Crystal & Case & Functional & Remark & ΔE$_B$(Zn 2p) with respect to the pristine-film Zn average [eV] \\
\hline
InGaZnO$_4$ in the amorphous phase & Zn atom (neighbours O at 1.95, 1.99, 2.05 and 2.13 Å; H at 1.69 Å; nearest metal Ga at 2.89 Å; 1.69 Å from the defect) at interstitial H (charge -1; as H on metal; nearest metals Zn at 1.7 Å, In at 1.8 Å, Ga at 2.9 Å, Zn at 3.0 Å and In at 3.2 Å) & r²SCAN ΔSCF & not checked against measurements; a learned potential made the glass; usually not the lowest form at this charge; includes a lasting rearrangement of the glass; without the cell's charged background, about 0.2 eV higher per unit of positive charge & -0.48 \\